DFT results

We ran PET-MAD-S 1.6 (machine-learned potential) on In3GaTeS3 (Pm) (+1.5% biaxial strain in the (001) plane, other dimensions held) and found that its energy relative to the unstrained cell is 1.956 meV/atom and its mean in-plane stress, positive in tension is 0.769 GPa.
We ran DFT-r2SCAN on the calcium zirconium nitride CaZrN<sub>2</sub> (R-3m) (+1% biaxial strain parallel to (0001)) and found that its energy relative to the unstrained cell is 3.523 meV/atom and its mean in-plane stress, positive in tension is 4.258 GPa.
When S3 Se1 Sn2 (P-1) (+0.8% biaxial strain parallel to (100)) is calculated with rVV10, the energy relative to the unstrained cell is 1.192 meV/atom and the mean in-plane stress, positive in tension is 0.945 GPa.
We ran DFT-PBEsol on the gold copper tin antimonide Au<sub>2</sub>Cu<sub>2</sub>SnSb (I4mm) (+2% biaxial strain parallel to (001)) (remark: doubtful) and found that its energy relative to the unstrained cell is 3.410 meV/atom.